Task: estimate the transition-state theory on r2SCAN+rVV10 result for the reaction SiPh(OMe)3 → C9H13O3Si* + H* (by C-H scission; SiPh(OMe)3 = trimethoxy(phenyl)silane) on clean tungsten (110) surface (1.13 nm² cell, gas at 10 Pa) (remark: this method missed its lab check on sticking probabilities; crowded by its periodic images; with estimated vibrations).
Answer: Arrhenius parameter Ea for the rate constant from the adsorbed state at 250 °C 0.85 eV, log10 of the prefactor of the reaction from the adsorbed state in s⁻¹ at 250 °C 13.3, lg(k/s⁻¹) for the reaction starting from the adsorbed state, 250 °C 5.2, log10 of the rate constant of the reverse reaction in s⁻¹ at 250 °C 3.5 and log10 of the probability of reaction per gas-surface collision at 250 °C 0.0

Q: What does optB88-vdW//rev-vdW-DF2 give for CpH adsorbed on Rh(111) precovered with 7.9 CO per nm² (1.01 nm² cell) (remark: the same calculation in rev-vdW-DF2 missed its lab check on clean surfaces)?
A: The surface binding energy of the adsorbate, Eb (negative if bound) is -1.83 eV and the E_ads − E_ads(clean surface), positive if weaker is 0.35 eV.

Q: What does HSE06 on r2SCAN geometries give for an In atom (neighbours O at 2.05, 2.05, 2.08 and 2.10 Å; nearest metal Zn at 3.06 Å; 2.52 Å from the defect) at an O vacancy (charge +1; the missing O was bonded to 4 In; nearest metals In at 1.9 Å, In at 2.0 Å, In at 2.5 Å, Zn at 2.9 Å and In at 3.0 Å) in a-InZnO (In:Zn = 1:2) (remark: not checked against measurements; a learned potential made the glass; it may ionize in a larger cell; this method's Ga and In couplings were 30 to 70% too small in two measured radicals; the isotropic part lacks core polarization; this form is never the stable one in HSE06)?
A: The isotropic hyperfine constant A_iso of ¹¹⁵In is 43.0 MHz, the ¹¹⁵In hyperfine interaction along the principal axis of weakest coupling is 40.0 MHz, the intermediate-magnitude principal value of the ¹¹⁵In hyperfine tensor is 40.8 MHz and the ¹¹⁵In hyperfine coupling tensor principal component (largest in magnitude) is 48.2 MHz.

Q: What does DFT (PBEsol) give for the asymmetric 25° grain boundary (-2 2 0 5)/(-1 1 0 1) in hcp Ru (remark: not checked against measurements)?
A: The specific grain boundary energy is 1.58 J/m².

Q: What does optB88-vdW//rev-vdW-DF2 give for OSiO* dissociation to SiO* + O* at the (111) surface of iridium (remark: the same calculation in rev-vdW-DF2 missed its lab check)?
A: The energy barrier for the surface reaction from the adsorbed initial state is 0.98 eV.

Task: estimate the CCSD(T)//ωB97X-D3(BJ) result for electron-impact dissociative attachment of CF₃CF=CHF gas producing CF₃CFCH + F⁻ (parent molecule: (Z)-1,2,3,3,3-pentafluoropropene) (remark: not checked against measurements).
Answer: thermodynamic energy threshold E_thr at 0 K 1.85 eV

Task: estimate the rev-vdW-DF2//r2SCAN+rVV10 result for the etch step (*O)Si(OH)3 + H2O(g) → *OH + Si(OH)4(g) (H2O breaking the last Si-O back bond, with a neighbouring group of the surface as the proton's relay; once the site has reacted with 2 H2O) on (101) surface of α-cristobalite SiO₂ with a single-silanol density of 4.9 nm⁻² (1.63 nm² cell) (remark: not checked against measurements).
Answer: E_ads of the reactant (negative if bound) -0.71 eV, net energy change from isolated reactants to isolated products 0.71 eV, ΔE on going from isolated reactants to isolated products at the preferred site among those tested 0.61 eV, reaction energy before product desorption (relative to isolated reactants) -0.43 eV and energy required to desorb the volatile reaction product 1.15 eV

Task: estimate the rev-vdW-DF2 result for a single I_Si defect in the first atomic layer of Co/Si-terminated CoSi₂(110) (I relaxes off the site).
Answer: I height above the topmost atoms of the clean surface 1.11 Å, Δr(I) relative to the lattice site 1.18 Å, I–Co NN distance 2.63 Å, I–Si NN distance 2.91 Å, net Bader charge of I -0.19 e and Δr_max (host atoms) 0.25 Å